Q: What does r²SCAN0 give for tellurium substituting for sulfur (Te_S) in HgCd₂S₂Se (I4̄m2, no. 119) (substituted fraction x = 1/10)?
A: The calculated widest gap near the Fermi level is 2.168 eV and the calculated gap between filled and empty levels is 2.168 eV.

Q: What does HSE06 hybrid DFT give for a neutral O vacancy in MgLaNO (Pca21) (32-atom cell)?
A: The calculated widest gap near the Fermi level is 1.036 eV and the calculated gap between filled and empty levels is 1.036 eV.

Q: What does CAM-B3LYP give for arsenic substituting for selenium (As_Se) (site 1 of 3) in AgLa₃SiSe₇ (P6₃, no. 173) (substituted fraction x = 1/28) (remark: doubtful)?
A: The calculated widest gap near the Fermi level is 3.591 eV.

Task: estimate the GW (G₀W₀@r²SCAN) result for Se substituting for O (next to 2 Al and 1 Ti) in beta-Al2TiO5 (Cmcm) (1 in 30).
Answer: calculated widest gap near the Fermi level 4.660 eV and calculated gap between filled and empty levels 4.660 eV

Task: estimate the HSE06 hybrid DFT result for cadmium substituting for mercury (Cd_Hg) in ZnHg₂S₃ (C2, no. 5) (substituted fraction x = 1/8).
Answer: calculated widest gap near the Fermi level 2.332 eV and calculated gap between filled and empty levels 2.332 eV

Task: estimate the MN12-L result for Sc4Al3N7 (Cm).
Answer: calculated widest gap near the Fermi level 1.304 eV and calculated gap between filled and empty levels 1.304 eV

Q: What does r2SCAN meta-GGA give for neutral lithium at an interstitial site (Liᵢ) in LuF₃ (Pm3̄m, no. 221) (32-atom supercell)?
A: The calculated widest gap near the Fermi level is 5.338 eV and the calculated gap between filled and empty levels is 0.423 eV.

Task: estimate the DFT-LDA result for TiPbLa₂O₆ (R3, no. 146).
Answer: calculated widest gap near the Fermi level 2.336 eV and calculated gap between filled and empty levels 2.336 eV

Q: What does HSE06 hybrid DFT give for phosphorus substituting for selenium (P_Se) (site 2 of 3) in In₄S₃Se₃ (Cm, no. 8) (substituted fraction x = 1/9) (remark: doubtful)?
A: The calculated widest gap near the Fermi level is 1.001 eV.

Q: What does HSE06 hybrid DFT give for a neutral In-on-K antisite in K2NaInAs2 (C2/c) (24-atom cell)?
A: The calculated widest gap near the Fermi level is 1.387 eV and the calculated gap between filled and empty levels is 1.387 eV.

Q: What does HSE06 hybrid DFT give for Cl substituting for Se (site 3 of 4) in MgPb2Se3 (P-3m1) (1 in 18)?
A: The calculated widest gap near the Fermi level is 0.468 eV and the calculated gap between filled and empty levels is 0.000 eV.

Task: estimate the DD-PBE0 result for nitrogen substituting for oxygen (N_O) (site 2 of 6) in TaScMgO₅ (Amm2, no. 38) (substituted fraction x = 1/30) (remark: doubtful).
Answer: calculated widest gap near the Fermi level 3.126 eV

Q: What does DFT-LDA give for AlSc₂Y₃N₆ (Cm, no. 8)?
A: The calculated widest gap near the Fermi level is 0.219 eV and the calculated gap between filled and empty levels is 0.219 eV.

Task: estimate the HSE06 hybrid DFT result for a neutral phosphorus-on-aluminum antisite (P_Al) (next to 1 P and 3 Sb) in Al₅P₂AsSb₂ (Cm, no. 8) (30-atom supercell).
Answer: calculated widest gap near the Fermi level 0.538 eV, calculated gap between filled and empty levels 0.538 eV, net spin moment of the cell 0.000 μB and largest spin moment on one atom 0.000 μB

Q: What does HSE06 hybrid DFT give for a neutral missing manganese atom (v_Mn) in MnCuRbTe₂ (Imm2, no. 44) (30-atom supercell)?
A: The calculated widest gap near the Fermi level is 1.712 eV, the calculated gap between filled and empty levels is 0.000 eV, the net spin moment of the cell is 3 μB and the largest spin moment on one atom is 4.364 μB.

Task: estimate the HSE06 hybrid DFT result for antimony substituting for bismuth (Sb_Bi) in BiAgK₂ (Cmcm, no. 63) (substituted fraction x = 1/8).
Answer: calculated widest gap near the Fermi level 1.402 eV and calculated gap between filled and empty levels 1.402 eV

Task: estimate the GAM result for a neutral missing nitrogen atom (v_N) (site 2 of 5) in Al₇GaN₈ (Fmm2, no. 42) (64-atom supercell).
Answer: calculated widest gap near the Fermi level 2.074 eV and calculated gap between filled and empty levels 0.515 eV

Q: What does DFT (PBEsol) give for Zn₄CdMgS₆ (R3, no. 146)?
A: The calculated widest gap near the Fermi level is 2.010 eV and the calculated gap between filled and empty levels is 2.010 eV.

Q: What does HSE06 hybrid DFT give for a neutral yttrium-on-tungsten antisite (Y_W) in WCoYNaO₆ (P2₁, no. 4) (40-atom supercell) (remark: doubtful)?
A: The calculated widest gap near the Fermi level is 2.406 eV.

Task: estimate the HSE06 hybrid DFT result for K2NaBP2 (C2/m).
Answer: calculated widest gap near the Fermi level 2.404 eV and calculated gap between filled and empty levels 2.404 eV

Q: What does HSE06 hybrid DFT give for vanadium substituting for cadmium in CdCN₂ (R3̄m, no. 166) (with 6.25% vanadium)?
A: The calculated widest gap near the Fermi level is 2.426 eV, the calculated gap between filled and empty levels is 2.426 eV, the net spin moment of the cell is 3 μB and the largest spin moment on one atom is 2.477 μB.

Q: What does HSE06 hybrid DFT give for tellurium substituting for bromine (Te_Br) (next to 3 Mn) in a sheet of Mn₂PbBr₆ (substituted fraction x = 1/18)?
A: The calculated widest gap near the Fermi level is 2.231 eV, the net spin moment of the cell is 29 μB and the largest spin moment on one atom is 4.576 μB.

Q: What does r2SCAN meta-GGA give for a neutral silicon-on-germanium antisite (Si_Ge) in GeSi₅ (C2, no. 5) (48-atom supercell)?
A: The calculated widest gap near the Fermi level is 0.697 eV and the calculated gap between filled and empty levels is 0.697 eV.

Q: What does HSE06@PBE give for a neutral missing sulfur atom (v_S) in antifluorite Li₂S (Fm3̄m, no. 225) (48-atom supercell)?
A: The calculated widest gap near the Fermi level is 2.319 eV and the calculated gap between filled and empty levels is 1.898 eV.